Crystal  Space group  Case  Theory  Remark  Result
BN  F-43m  C on B's site next to a vacancy of B, charge 0, Cs symmetry  PBEsol at r2SCAN's lattice  -  defect bond length d_C-N (shortest) 1.409 Å
HfZrO<sub>4</sub> (HZO)  Pc, #7  C<sub>O</sub>-N<sub>O</sub>, polar orthorhombic phase, Hf–Zr alternating (001) planes, charge +3, O sites of coordination 4 and 3, C1-symmetric  PBEsol at r2SCAN's lattice  the structure may be metastable in r2SCAN  C–N bond length at the defect 1.312 Å